Simulation summary

ordered CsHg1.5Cd0.5F6 (space group R-3m) | r²SCAN | F 2p orbital occupancy per atom 5.7 | occupied F 2p band center relative to the Fermi level -2.65 eV
MnVO4 (space group Pc) | r2SCAN+U | Mn 3d orbital occupancy per atom 4.9 | occupied Mn 3d band center relative to the valence band maximum -3.93 eV | V 3d orbital occupancy per atom 2.8 | occupied V 3d band center relative to the valence band maximum -4.55 eV | O 2p orbital occupancy per atom 4.9 | occupied O 2p band center relative to the valence band maximum -3.77 eV
Cs6I3Br2F (space group C2/m) | r2SCAN+rVV10 | Cs 5p orbital occupancy per atom 6.0 | occupied Cs 5p band center relative to the valence band maximum -7.04 eV | I 5p orbital occupancy per atom 5.7 | occupied I 5p band center relative to the valence band maximum -0.38 eV | Br 4p orbital occupancy per atom 5.8 | occupied Br 4p band center relative to the valence band maximum -1.10 eV
Ca1 Ga2 O6 Te1 (space group C2/c) | r²SCAN | Ga 4s orbital occupancy per atom 0.5 | occupied Ga 4s band center relative to the valence band maximum -5.74 eV | Ga 4p orbital occupancy per atom 0.8 | occupied Ga 4p band center relative to the valence band maximum -3.54 eV | Te 5s orbital occupancy per atom 1.4 | occupied Te 5s band center relative to the valence band maximum -8.31 eV
Ir1 La3 Rh2 (space group C2/m) | r²SCAN | Ir 5d orbital occupancy per atom 8.1 | occupied Ir 5d band center relative to the Fermi level -2.38 eV
Mo1 Ni5 Pt6 (space group Immm) | r²SCAN | Mo 4d orbital occupancy per atom 5.1 | occupied Mo 4d band center relative to the Fermi level -3.70 eV | Ni 3d orbital occupancy per atom 8.8 | occupied Ni 3d band center relative to the Fermi level -1.93 eV | Pt 5d orbital occupancy per atom 8.9 | occupied Pt 5d band center relative to the Fermi level -3.98 eV
Ge4 Mg1 Pd3 Y2 (space group P-4m2) | r²SCAN | Ge 4p orbital occupancy per atom 3.1 | occupied Ge 4p band center relative to the Fermi level -3.10 eV
Cu1 K1 O9 P3 (space group P1) | r2SCAN+U | O 2p orbital occupancy per atom 5.0 | occupied O 2p band center relative to the valence band maximum -3.46 eV
TlPuTeO6 (space group Ima2) | r2SCAN+U | O 2p orbital occupancy per atom 4.8 | occupied O 2p band center relative to the valence band maximum -2.43 eV
Bi1 Ge2 Pd8 (space group C2/m) | r²SCAN | Bi 6s orbital occupancy per atom 1.7 | occupied Bi 6s band center relative to the Fermi level -11.44 eV | Bi 6p orbital occupancy per atom 3.1 | occupied Bi 6p band center relative to the Fermi level -3.88 eV
Cd1 Se4 Si1 Tl2 (space group I-42m) | r2SCAN+rVV10 | Se 4p orbital occupancy per atom 4.6 | occupied Se 4p band center relative to the valence band maximum -2.31 eV
Ga4 Sn1 (space group I4/mmm) | r²SCAN | Sn 5p orbital occupancy per atom 1.8 | occupied Sn 5p band center relative to the Fermi level -2.93 eV
Y2SnSe (space group I41/amd) | r2SCAN+rVV10 | Se 4p orbital occupancy per atom 4.7 | occupied Se 4p band center relative to the Fermi level -4.18 eV
Ho8CoIn3 (space group P63mc) | r²SCAN | Ho 5d orbital occupancy per atom 2.1 | occupied Ho 5d band center relative to the Fermi level -1.59 eV | Co 3d orbital occupancy per atom 7.8 | occupied Co 3d band center relative to the Fermi level -1.74 eV | In 5s orbital occupancy per atom 1.2 | occupied In 5s band center relative to the Fermi level -5.91 eV
Bi3 Zr13 (space group Amm2) | r²SCAN | Zr 4d orbital occupancy per atom 3.1 | occupied Zr 4d band center relative to the Fermi level -1.38 eV | Bi 6s orbital occupancy per atom 1.6 | occupied Bi 6s band center relative to the Fermi level -11.66 eV | Bi 6p orbital occupancy per atom 3.6 | occupied Bi 6p band center relative to the Fermi level -3.49 eV
Fe6 Hf1 P4 (space group P-6m2) | r²SCAN | Hf 5d orbital occupancy per atom 3.2 | occupied Hf 5d band center relative to the Fermi level -3.68 eV | Fe 3d orbital occupancy per atom 6.9 | occupied Fe 3d band center relative to the Fermi level -2.45 eV | P 3p orbital occupancy per atom 3.7 | occupied P 3p band center relative to the Fermi level -5.46 eV